{"formula": "orthorhombic vanadium dioxide (VO₂)", "sg": "Pnma", "xc": "HSE06", "largest spin moment on one atom [μB]": 1.065}